## near-interface Ga_Si in an a-SiO2/a-InGaZnO4 stack, 1.9 Å deep in the a-SiO2 layer measured from interface 1, bonded to 4 O
HSE results
remark: one site in one model; this method missed its lab check
trap energy ET − EV for the 0/-1 transition, with respect to the a-InGaZnO4 valence band: 1.57 eV
separation between the amorphous InGaZnO4 conduction-band edge and the 0/-1 trap level, EC − Et: 1.05 eV
trap energy ET − EV for the 0/-1 transition, with respect to the a-SiO2 valence band: 2.08 eV
separation between the amorphous SiO2 conduction-band edge and the 0/-1 trap level, EC − Et: 5.40 eV

## Br-substituted rutile TiO2(110) (initially bare, 5.2 O/nm² replaced, 2 Br per O), removal of one surface atom as TiBr4(g), surface area of 1.15 nm² per cell
HSE06//r2SCAN+rVV10 results
remark: not checked against measurements; a rebuilt layer, which a real surface needn't reach; an upper bound; sensitive to the slab's thickness
minimum removal energy over the sites sampled, any ligands coming from the surface: 0.52 eV